Formula & Case & Functional & Remark & Result \\
\hline
(-111)-oriented monoclinic HfO₂ after surface hydroxylation (2.3 × 10¹⁴ terminal and 2.3 × 10¹⁴ bridging OH groups/cm²) & Hf atom (in C9H17HfN2; bonded to 2 N and 5 C, and to 2 O of the surface) of the adsorbed product of the step O-H* + HfCp(NMe2)3 → O-Hf(C5H5)(NMe2)2* + HNMe2, adsorbate coverage of 0.76 per nm² & HSE06 ΔSCF on r2SCAN+rVV10 geometries & not checked against measurements; the product may have lower forms; less sure for a transition metal in a compound & shift in Hf 4f7/2 binding energy from that of Hf bound to 3 N and 5 C in tris(dimethylamido)cyclopentadienylhafnium vapour 0.62 eV \\
Si(100)-2×1 surface saturated with H–Si–Si–NH₂ dimers, all oriented the same way within a row & Hf atom (in Cl3Hf; bonded to 3 Cl, and to 2 N of the surface) of the adsorbed product of the step N-H* + HfCl4 → N-HfCl3* + HCl, adsorbate coverage of 0.85 per nm² & HSE06 ΔSCF on r2SCAN+rVV10 geometries & not checked against measurements; the product may have lower forms; less sure, as electrons probably drifted into a level that the hole pulls down; less sure for a transition metal in a compound & Hf 4f7/2 CLS relative to Hf coordinated to 4 Cl in an isolated HfCl₄ molecule -3.50 eV \\
α-cristobalite-type SiO₂(101) with a surface NH₂ concentration of 4.9 × 10¹⁸ m⁻² & Hf atom (in Cl3Hf; bonded to 3 Cl, and to 3 N of the surface) of the adsorbed product of the step N-H* + HfCl4 → N-HfCl3* + HCl, adsorbate coverage of 0.61 per nm² & PBEsol ΔSCF on r2SCAN+rVV10 geometries & not checked against measurements; one of several forms of this termination; the surface is metastable, as it has a lower form; the product may have lower forms; less sure for a transition metal in a compound & Hf 4f7/2 CLS relative to Hf coordinated to 4 Cl in an isolated HfCl₄ molecule -3.24 eV \\
OH-terminated amorphous Al₂O₃ (7.2 OH nm⁻²) & Hf atom (in Cl3Hf; bonded to 3 Cl, and to 3 O of the surface) of the adsorbed product of the step O-H* + HfCl4 → O-HfCl3* + HCl, adsorbate coverage of 0.90 per nm² & PBEsol ΔSCF on r2SCAN+rVV10 geometries & not checked against measurements; one small patch, and a learned potential made the glass; the surface is metastable, as it has a lower form; the product may have lower forms; less sure for a transition metal in a compound & Hf 4f7/2 CLS relative to Hf coordinated to 4 Cl in an isolated HfCl₄ molecule -2.12 eV \\